[SOGGA] Zr5C2N3 in I4/mmm: density of states within about 0.2 eV of the Fermi level = 0.276 states/eV per atom
[r2SCAN+rVV10] Ni6BSn2 in Fm-3m: density of states within about 0.2 eV of the Fermi level = 0.614 states/eV per atom